palladium diarsenide (Pa$\bar{3}$, no. 205), (001) surface, 12.0 Å thick layer by r2SCAN → theoretical band gap 0.00 eV
intermetallic RhCu$_2$Ag (P2/m, no. 10) by PBEsol → energy of formation 0.16 eV/atom